According to PBEsol on HSE06 geometries, Ca on Al's site next to Ca on Al's site in wurtzite AlN (space group P63mc) (charge 0, spin 1, about C1 symmetry, nucleus: Al with 4 N at 1.85 to 1.95 Å, 4.93 Å from the atom with the most spin) has a quadrupole coupling constant CQ(²⁷Al) of 8.26 MHz and a spin-up minus spin-down electron count in the atom's Voronoi cell of 0.002 electrons.